{"formula": "NbCrB8", "sg": "C2/m", "xc": "DFT (PBEsol)", "bulk modulus [GPa]": 267}
{"formula": "ScZnSn", "sg": "Pnma, #62", "xc": "PET-MAD-S 1.6 (machine-learned potential)", "bulk modulus [GPa]": 73}
{"formula": "Ca3MgO4", "sg": "Cmmm, #65", "xc": "vdW-DF-cx", "bulk modulus [GPa]": 117}
{"formula": "Y2ScIrGa3Ge2", "sg": "Amm2", "xc": "r2SCAN meta-GGA", "bulk modulus [GPa]": 103}